We ran r2SCAN on Eu3Pt2 in R-3 and found that its calculated band gap is 0.00 eV.
When hexagonal Ca<sub>2</sub>Cd<sub>3</sub>GeP<sub>2</sub> in P6<sub>3</sub>/mmc is calculated with r2SCAN, the density is 4.93 g/cm³, the cohesive energy is 2.88 eV/atom and the states at Fermi level is 0.034 per eV per atom.
We ran r2SCANh on monoclinic NaSbO<sub>2</sub> in C2/c and found that its calculated band gap is 2.40 eV.
When PaNiSi in P-6m2 is calculated with r2SCAN, the shear modulus is 58 GPa and the Young's modulus is 154 GPa.